Calculated properties

1. ordered Hf0.5Ti0.5O2(001) slab (P2/c, #13), 7.6-Å-thick slab: HSE06 hybrid DFT EA 3.23 eV
2. AsI3 (P-31m), sheet, 4 layers: DFT-LDA EA 4.39 eV
3. GaInSSe (R3m, #160), free-standing 2D crystal, 2 monolayers: PBE+D3(BJ) (remark: doubtful) EA 4.93 eV
4. GaBAsSb(11-20) slab (R3m, #160), 3.8-Å-thick slab: DFT (PBEsol) EA 4.11 eV
5. lead tin oxide (PbSnO2) (P4/nmm, #129), free-standing 2D crystal, 2 monolayers: r²SCAN+D3(BJ) EA 3.66 eV
6. α-PtO2 (P-3m1), sheet, 4 layers: DFT-LDA EA 5.74 eV
7. ordered Ge0.5Si0.5O2(100) slab (P-421m, #113), 6.5-Å-thick slab: DFT (PBE) EA 5.48 eV
8. alpha-PbO2-type TiO2(100) slab, 11.3-Å-thick slab: PBE0 EA 4.50 eV [lab value: TiO2 (phase not stated): electron affinity = 4.2 eV (approximate, solar cell photoanode)]
9. zinc-blende Si0.5Ge0.5(110) slab, film thickness: 9.8 Å, termination: H: HSE06 hybrid DFT EA 3.19 eV
10. InGaAsSb(11-20) slab (R3m, #160), 4.3-Å-thick slab: DFT (PBE) EA 3.60 eV
11. InAgGe2O6(11-20) slab (R-3, #148), 10.4-Å-thick slab: AM05 EA 5.51 eV
12. aluminum gallium magnesium oxide (AlGaMgO4) (R3m, #160), (11-20) facet, 7.9-Å-thick slab: vdW-DF EA 3.27 eV